A neutral Fe vacancy defect in K2FeO6I in No. 225 (40 atoms per supercell, pure elements as reference) was studied in r2SCAN+rVV10 (remark: not the ground state), where its defect formation energy equals 7.18 eV.
Within HSE06 hybrid DFT, a Na-on-Pb substitution in rock-salt lead selenide in No. 225 (1 of 16 replaced) is found to have a substitution energy of -0.28 eV.
Ca2Ni in No. 63 was studied in r2SCAN meta-GGA, where its energy of formation equals -0.05 eV per atom.
A Re-on-W substitution in LuWO4 in No. 13 (1 of 4 replaced) was studied in HSE06 hybrid DFT (remark: doubtful: the cell isn't fully relaxed), where its density of states within about 0.4 eV of the Fermi level equals 0.009 states/eV per atom, its net spin moment of the cell equals 1 μB and its largest spin moment on one atom equals 1.672 μB.
Within PET-OMAD-S (machine-learned potential), In2Al3P5 in No. 160 (remark: without LO-TO splitting) is found to have a top optical phonon of 447 cm⁻¹.
Within DFT-LDA, a Pd-on-Pt substitution in RhCo6Pt in No. 123 (1 of 4 replaced) is found to have a density of states within about 0.4 eV of the Fermi level of 1.440 states/eV per atom, a spin polarisation near the Fermi level of -29.59 %, a net spin moment of the cell of 41.44 μB and a largest spin moment on one atom of 1.662 μB.
Within HSE12s, the (0 1 0) surface plane of Hf2CrN3 in No. 71 (8.9 Å thin film) is found to have a work function of 2.08 eV.
Within HSE06 hybrid DFT, a (11-20) thin film of WMoGe2 (~10 Å thick, outermost Ge replaced by C) is found to have a density of states within about 0.2 eV of the Fermi level of 0.298 states/eV per atom.
Within WC, an Au-on-Rh substitution (14-fold site) in Rh3Ga4 in No. 166 (1 of 12 replaced) is found to have a density of states within about 0.4 eV of the Fermi level of 0.402 states/eV per atom.
Within PET-OMat-S (machine-learned potential), a neutral W vacancy in NbWS3Te in Pm (36-atom cell, from the pure elements) (remark: doubtful: it includes the strain energy of another functional's geometry) is found to have a defect formation energy of 4.21 eV.
Within r2SCAN meta-GGA, the (1 1 0) surface plane of TiPtAu in No. 107 (9.4 Å thin film) is found to have a mean distance to the nearest neighbour of 2.616 Å, a distance between the film's outermost nuclei of 7.242 Å and a shortest distance between two atoms of 2.535 Å.
The (1 0 0) surface plane of RbKMgH4 in No. 107 (8.1 Å thin film) was studied in sX-LDA, where its calculated band gap equals 3.04 eV.
Within rVV10, ZrV2SnSe8 in C2 is found to have a density of states within about 0.4 eV of the Fermi level of 0.579 states/eV per atom, a spin polarisation near the Fermi level of 53.07 % and a largest spin moment on one atom of 1.233 μB.
Within N12, a Pd-on-Rh substitution in SrRhAuGa2 in No. 67 (1 of 6 replaced) is found to have a density of states within about 0.4 eV of the Fermi level of 0.425 states/eV per atom.
Within WC, Ba3SrSi8 in P-3m1 is found to have a density of states within about 0.4 eV of the Fermi level of 0.297 states/eV per atom.
Within HSE06 hybrid DFT, the (0 0 1) surface plane of SnGe5 in No. 11 (10.1 Å layer with hydrogen surface passivation) (remark: doubtful: it includes the strain energy of another functional's geometry) is found to have a surface energy relative to the bulk and H2 molecules of 0.255 J/m².